First-principles data

DFT (PBE) gives TmIr2PtB [P4/mmm, No. 123] a shear modulus of 79 GPa and a Young's modulus of 211 GPa.

r2SCAN meta-GGA gives Mg2Rh4H11 [I4/mmm, No. 139] a volume of 8.9 Å³ per atom.

r2SCAN+rVV10 predicts that GaSBr [P3m1] has an exfoliation energy of 14.8 meV/Å².

When Na2CdGe2S6 (monoclinic, Cc) is measured, the density is 3.128 g/cm³ (calculated from X-ray cell). r2SCAN+rVV10 predicts that Na2CdGe2S6 [Fdd2] has a density of 3.12 g/cm³, an energy above competing phases of 4 meV/atom and a cohesive energy of 3.55 eV/atom.

DFT (PBE) predicts that Li2MnF5 [C2/c] has a net moment of 0.00 μB per atom.

HSE06 hybrid DFT predicts that LiSbSeS [Cc] has a calculated least direct gap of 0.98 eV, a calculated band gap with spin-orbit coupling of 0.89 eV, a density of 4.12 g/cm³ and an energy above competing phases of 40 meV/atom.

r2SCAN meta-GGA predicts that Ti4Cu2P3 [Amm2, No. 38] has a density of 5.58 g/cm³, an energy above competing phases of 82 meV/atom and a states at Fermi level of 0.61 per eV per atom.

r2SCAN meta-GGA gives celestine (SrSO4) [Pnma] an electronic permittivity by r2SCAN of 2.68.

r2SCAN meta-GGA predicts that TlPbBiF6 [P-6, No. 174] has a density of 8.62 g/cm³, an energy above competing phases of 15 meV/atom and a cohesive energy of 3.82 eV/atom.

r2SCAN meta-GGA predicts that BeP2O6 [P21/c] has an electronic permittivity by r2SCAN of 2.43.

r2SCAN+rVV10 predicts that CuNiS6 [P21212] has a net moment of 0.00 μB per atom.

r2SCANh predicts that LuHfSbO6 [P-31c, No. 163] has a net moment of 0.00 μB per atom.

r2SCAN meta-GGA gives Mo3SeS3 [R-3] an energy of formation of -0.75 eV per atom.

r2SCAN+U gives LiMnFeO4 [Imma] a largest atomic moment of 3.98 μB, a magnetisation of 0.33 T and a lead of parallel spins over the best other order of -34 meV per magnetic atom.

r2SCAN meta-GGA gives LiCuMnS2 [Fdd2, No. 43] a volume of 17.7 Å³ per atom.

Experimentally, SrPt2 (Cu2Mg type (C15), Fd-3m) has a density of 13.65 g/cm³. r2SCAN meta-GGA predicts that SrPt2 [P63/mmc, No. 194] has a density of 13.19 g/cm³, an energy above competing phases of 66 meV/atom, a cohesive energy of 5.27 eV/atom and a states at Fermi level of 0.37 per eV per atom.